Within HSE06 + transition-state theory with r2SCAN prefactors, H at an interstitial site in a-InGaZnO4 (mean over samples) (remark: a learned potential made the glass; the activation energy is too high, to judge by measurements) is found to have an activation energy for defect diffusion (charge +1, 100–400 °C) of 1.30 eV.